{"compound": "NaLiZrSe3", "space_group": "P21/m", "method": "DFT-r2SCAN", "electron effective mass along the b axis [m_e]": 0.43, "electron effective mass along a direction 14° from [001] [m_e]": 5.5, "effective electron mass at 14° to the a* axis [m_e]": 12}
{"compound": "AuBaLiS2", "space_group": "P2/c", "method": "r2SCAN+rVV10", "electron m* at 15° relative to [101] [m_e]": 0.29, "electron effective mass along the b axis [m_e]": 0.38, "electron m* at 12° relative to [10−1] [m_e]": 1.6}
{"compound": "Ba8Bi4O17", "space_group": "P1", "method": "DFT-r2SCAN", "me* (4° from [100]) [m_e]": 0.36, "effective electron mass along a direction 4° from [010] [m_e]": 0.50}
{"compound": "Cs3FeSe3", "space_group": "Cmce", "method": "r2SCAN+rVV10", "electron effective mass along the b axis [m_e]": 14}